First-principles data

r2SCAN+rVV10 predicts that an isolated slab with 8 metal-atom layers built from bulk P21/c ZrO2 in the (110) orientation (with 2 H2O taken up on each face per 39 Å² cell) (remark: not checked against measurements) has a σ_surf along the 5.29 Å cell vector (tension-positive convention) of -0.51 N/m, a tension-positive surface stress at right angles to the cell's 5.29 Å side of 0.69 N/m and a magnitude of the shear component of the surface stress along the 5.29 Å axis of 0.03 N/m.